r2SCAN+rVV10 gives orthorhombic Au2 Lu5 Te2 in Cmce a spectral reflectance R(λ) at 450 nm of 32 %, a spectral reflectance R(λ) at 550 nm of 44 %, a spectral reflectance R(λ) at 633 nm of 47 % and a spectral reflectance R(λ) at 650 nm of 48 %.
r2SCAN+rVV10 gives Au4Sb2Te3 in C2/m a spectral reflectance R(λ) at 450 nm of 77 %, a spectral reflectance R(λ) at 550 nm of 79 %, a spectral reflectance R(λ) at 633 nm of 80 % and a spectral reflectance R(λ) at 650 nm of 80 %.
r2SCAN predicts that hexagonal Dy5 Tl3 in P63/mcm has a spectral reflectance R(λ) at 450 nm of 46 %, a spectral reflectance R(λ) at 550 nm of 55 %, a spectral reflectance R(λ) at 633 nm of 52 % and a spectral reflectance R(λ) at 650 nm of 51 %.
r2SCAN gives orthorhombic Ru3 W1 in Pmmn a spectral reflectance R(λ) at 450 nm of 63 %, a spectral reflectance R(λ) at 550 nm of 62 %, a spectral reflectance R(λ) at 633 nm of 63 % and a spectral reflectance R(λ) at 650 nm of 64 %.